## rhombohedral Ag2 Cu7 (No. 148)
EAM (force field) results
lowest optical phonon at the zone centre (negative if imaginary): 77.96 cm⁻¹

## orthorhombic Co2 Cu1 Pt2 (No. 44)
GGA-PBEsol results
lowest optical phonon at the zone centre (negative if imaginary): 67.79 cm⁻¹

## V5Pt4Ni (P4/mmm)
PET-OMat-S (machine-learned potential) results
lowest optical phonon at the zone centre (negative if imaginary): 49.40 cm⁻¹

## monoclinic Ag1 Au4 (No. 12)
GGA-PBEsol results
lowest optical phonon at the zone centre (negative if imaginary): 76.05 cm⁻¹

## tetragonal Rh3 Sc2 Ti1 (No. 123)
MACE-MPA-0 (machine-learned potential) results
lowest optical phonon at the zone centre (negative if imaginary): 81.57 cm⁻¹

## CoCu7 (P21/m)
r²SCAN results
remark: doubtful
lowest optical phonon at the zone centre (negative if imaginary): 42.98 cm⁻¹

## trigonal Mo3 Nb4 W2 (No. 164)
MACE-MPA-0 (machine-learned potential) results
lowest optical phonon at the zone centre (negative if imaginary): 112.8 cm⁻¹

## tetragonal Hf2 In1 Zn1 (No. 123)
PET-OMAD-S (machine-learned potential) results
lowest optical phonon at the zone centre (negative if imaginary): 81.95 cm⁻¹

## MoMn2Al (P4/mmm)
GGA-PBEsol results
lowest optical phonon at the zone centre (negative if imaginary): 133.6 cm⁻¹

## monoclinic Mo1 Nb1 W4 (No. 12)
GGA-PBEsol results
lowest optical phonon at the zone centre (negative if imaginary): 153.0 cm⁻¹

## BeZn2SeTe2 (P3m1)
PET-OMAD-S (machine-learned potential) results
lowest optical phonon at the zone centre (negative if imaginary): 40.52 cm⁻¹

## tetragonal Al2 Co3 Ga1 (No. 123)
GGA-PBEsol results
lowest optical phonon at the zone centre (negative if imaginary): 152.6 cm⁻¹